Crystal & Space group & Case & Functional & Remark & Result \\
\hline
thermal ALD of Ru on Ru(10-15) using (ethylbenzene)(1,3-cyclohexadiene)Ru(0) followed by H2 & - & doses: 10 Pa for 2 s then 100 Pa for 10 s, with 5 s purges, PhEt: ethylbenzene, chd: 1,3-cyclohexadiene & a mean-field microkinetic model on rev-vdW-DF2 (worse than guessing on published processes) & this model missed its lab check; every site acts as a step edge in the model; the precursor already loosens a ligand as it lands; the model has no sink for the precursor's carbon, so any that stays limits growth; by-products leave only because the model's crowding weakens their binding; self-limited growth, with solid C favoured; not yet steady; growth that counts as self-limited may still rise with the dose & net growth per cycle (GPC) of Ru at 200 °C 5.1 atoms/nm²; net growth per cycle (GPC) of Ru at 300 °C 2.3 atoms/nm² \\
HfSiO4 & #141 & H interstitial paired with B substituting for Si, charge +1, spin 1/2, about C1 symmetry, nucleus: B with 4 O at 1.41 to 1.58 Å, part of the defect, 1.55 Å from the atom with the most spin & r2SCAN on HSE06 geometries & - & boron-11 quadrupole coupling constant (QCC) -1.31 MHz; net unpaired spin inside the atomic Voronoi polyhedron -0.017 electrons \\
amorphous In-Ga-Zn oxide (In:Ga:Zn = 1:1:4) & - & Zn atom (bonded to 5 O at 1.98 to 2.16 Å), defect-free, quenched sample 5 & HSE06 on r2SCAN geometries & such values missed their lab check; a learned potential made the glass & ⁶⁷Zn quadrupole coupling constant (C_Q) -12.3 MHz \\
α-cristobalite SiO2(101) slab with 4.9 single Si–OH groups per square nanometer of surface & - & reaction In-O-H* + InMe3 → In-O-InMe2* + CH4 (next cycle's ligand exchange; following O-H* + InMe3 → O-InMe2* + CH4 and then O-InMe2* + H2O → O-InMe(OH)* + CH4 and then O-InMe(OH)* + H2O → O-In(OH)2* + CH4; the grafted In is bonded to one O and one OH of the surface), calculated in a cell of 1.63 square nanometers & r2SCAN+rVV10 & not checked against measurements; other bonds change too; the reference surface relaxed to a lower form; the starting fragment isn't quite the equation's & energy of the separated products relative to the separated reactants -1.87 eV; energy change on going from infinitely separated reactants to surface-bound products, before any desorb -2.09 eV; gaseous product desorption energy 0.21 eV \\